Simulation summary

cubic PbZrO₃ (space group Pm3̄m, #221); SCAN (remark: doubtful); harmonic average of the effective mass of holes over crystal directions 1.589 m₀
AlN, -2.4% uniaxial strain parallel to [112̄0]; r2SCAN+D3(BJ); harmonic average of the effective mass of holes over crystal directions 0.749 m₀
h-BN (space group P6₃/mmc, #194), sheared by +1.12% between the [112̄0] and [11̄00] axes; GFN1-xTB (tight binding) (remark: doubtful); harmonic average of the effective mass of holes over crystal directions 1.251 m₀
ZrPtGe (space group F4̄3m, #216); PBE; harmonic average of the effective mass of holes over crystal directions 0.374 m₀; Hill-averaged shear modulus GH 59.84 GPa; VRH Young's modulus 157.8 GPa; C11 203.5 GPa; C12 115.4 GPa